First-principles data

[PBE] tetragonal ordered In₀.₅Ga₀.₅As₀.₅P₀.₅ in P4̄m2, No. 115, 4 + 4 superlattice: cell volume per atom = 25.0 Å^3/atom
[PBEsol] monoclinic ordered RbLiSe₀.₅S₀.₅ in P2₁/m, No. 11, 4 + 4 superlattice: cell volume per atom = 24.4 Å^3/atom